r2SCAN meta-GGA run on non-crystalline InGaZnO4 formed by cooling at 270 kelvin per picosecond, O atom (bonded to 1 In, 1 Ga and 1 Zn at 1.85 to 2.07 Å), defect-free, quenched sample 3 (remark: such values missed their lab check; a learned potential made the glass) finished: ¹⁷O quadrupolar coupling constant C_Q = 4.75 MHz, η (EFG) = 0.58